We ran r²SCAN+SOC on Sc2La2Sb2P (100) (I4/mmm) (slab thickness = 12.0 Å) (remark: doubtful: it includes the strain energy of another functional's geometry) and found that its surface energy is 0.79 J/m2.

We ran PET-OMat-S (machine-learned potential) on ZnCu3Ni4 (100) (I4/mmm) (slab thickness = 5.9 Å) and found that its surface energy is 1.82 J/m2.

When Al2Ir3Mn (10-10) (P-3m1) (slab thickness = 3.7 Å) is calculated with HSE (remark: doubtful: it includes the strain energy of another functional's geometry), the surface energy is 2.87 J/m2.

When the (100) surface of Sc2Zn (I4/mmm) (9.8 Å film) is calculated with TM (remark: doubtful: it includes the strain energy of another functional's geometry), the surface energy is 1.63 J/m2.

We ran r²SCAN+SOC on the (11-20) surface of Mg4PtPdGe2 (P-6m2) (8.8 Å film) (remark: doubtful: it includes the strain energy of another functional's geometry) and found that its surface energy is 0.94 J/m2.

When HfScP2 (110) (I4_1/amd) (slab thickness = 5.5 Å) is calculated with HSE (remark: doubtful: it includes the strain energy of another functional's geometry), the surface energy is 1.78 J/m2.

When the (110) surface of TiNb3 (Fm-3m) (18.4 Å film) is calculated with r²SCAN, the surface energy is 2.10 J/m2.

We ran HSE12 on Nb8Ta3 (001) (C2/m) (slab thickness = 6.2 Å) (remark: doubtful: it includes the strain energy of another functional's geometry) and found that its surface energy is 2.82 J/m2.

When the (100) surface of DyRuAsO (P4/nmm) (4.0 Å film) is calculated with r²SCAN, the surface energy is 1.40 J/m2.

When RhSrBaGe (11-20) (R3m) (slab thickness = 8.6 Å) is calculated with mBEEF (remark: doubtful: it includes the strain energy of another functional's geometry), the surface energy is 0.54 J/m2.

When hafnium nitride (10-10) (P6_3/mmc) (slab thickness = 10.8 Å) is calculated with MACE-MPA-0 (machine-learned potential), the surface energy is 1.81 J/m2.

When the (010) surface of W6Mo (Fmmm) (8.9 Å film) is calculated with GGA-PBEsol, the surface energy is 3.50 J/m2.

When Au2CsP (010) (Cmcm) (slab thickness = 21.6 Å) is calculated with r²SCAN, the surface energy is 0.18 J/m2.

When the (100) surface of CsCNSe (Pnma) (12.1 Å film) is calculated with SCAN+rVV10 (remark: doubtful: it includes the strain energy of another functional's geometry), the surface energy is 0.20 J/m2.

When MAX-phase GaV2C (10-10) (slab thickness = 10.0 Å) is calculated with PET-OMat-S (machine-learned potential), the surface energy is 2.77 J/m2.

When the (110) surface plane of cesium hexachlororuthenate(IV) (Fm-3m) (slab thickness = 7.2 Å) is calculated with SevenNet-l3i5 (machine-learned potential), the surface energy is 0.08 J/m2.

When the (110) surface of Sc4AsSe4 (I4/m) (6.0 Å film) is calculated with r²SCAN, the surface energy is 0.98 J/m2.

When CaSr2 (110) (I4/mmm) (slab thickness = 5.8 Å) is calculated with r²SCAN, the surface energy is 0.39 J/m2.

We ran HSE12s on Cu3Ni (001) (Pmmn) (slab thickness = 17.2 Å) (remark: doubtful: it includes the strain energy of another functional's geometry) and found that its surface energy is 1.35 J/m2.

When silver aluminum sulfide (10-10) (R-3m) (slab thickness = 10.1 Å) is calculated with PET-OMat-S+D3(BJ) (machine-learned potential), the surface energy is 1.23 J/m2.

We ran r²SCAN on Al4AuPd (101) (P4/mmm) (slab thickness = 13.7 Å) and found that its surface energy is 1.25 J/m2.

We ran DFT-LDA on Ga6P5Sb (010) (Cm) (slab thickness = 17.6 Å) (remark: doubtful: it includes the strain energy of another functional's geometry) and found that its surface energy is 1.00 J/m2.

When AlNiRuMn (110) (F-43m) (slab thickness = 8.2 Å) is calculated with r²SCAN, the surface energy is 2.26 J/m2.

We ran OFR2 on Sc2As (101) (P4/nmm) (slab thickness = 13.9 Å) (remark: doubtful: it includes the strain energy of another functional's geometry) and found that its surface energy is 1.66 J/m2.